{"compound": "VPtSe3Te", "system": "nanosheet", "method": "PBEsol", "D(E) averaged from about 0.4 eV below to about 0.4 eV above EF [states/eV per atom]": 0.437, "degree of spin polarisation around EF [%]": 35.91, "max. atomic spin moment ms [μ_B]": 0.767}
{"compound": "Cd2HgS2Se (0 1 0) surface", "space_group": "No. 44", "system": "film 6.3 angstroms in thickness", "method": "r²SCAN+D3(BJ)", "ionization potential (IP) [eV]": 5.74}
{"compound": "Zr4Ta2C5", "space_group": "No. 12", "system": "Ge_{C} center (site 2 of 3), 1 in every 15 substituted", "method": "HSE06", "substitution energy [eV]": 3.15}
{"compound": "Lu2Te3 (0 0 1) surface", "space_group": "No. 70", "system": "film 6.3 angstroms in thickness", "method": "HISS+SOC", "calculated direct gap Eg,dir [eV]": 2.001}
{"compound": "Fe2Al (0001) surface", "space_group": "No. 164", "system": "film 7.6 angstroms in thickness", "method": "LDA", "total magnetic moment per atom [μ_B/atom]": 1.34}
{"compound": "MgLa2YO", "space_group": "No. 123", "system": "neutral Y_{Mg} center, calculated in a cell of 40 atoms", "method": "r²SCAN+SOC", "D(E) averaged from about 0.4 eV below to about 0.4 eV above EF [states/eV per atom]": 0.804}
{"compound": "Nb2W2Se7Te", "space_group": "P1", "system": "As substituting for Se (site 3 of 7), 1 in 14", "method": "r²SCAN+D3(BJ)", "a-axis length [Å]": 3.412, "cell length b [Å]": 5.916, "c-axis length [Å]": 13.43, "⟨d⟩ from the doped site to its 3 NNs [Å]": 2.546, "relative change in mean atomic volume [%]": -0.467}
{"compound": "Sc4In3N7", "space_group": "No. 71", "system": "neutral V_{Sc} center (site 1 of 2), 28 atoms per supercell, pure elements as reference", "method": "LDA", "remark": "doubtful: it includes the strain energy of another functional's geometry", "formation enthalpy [eV]": 9.73}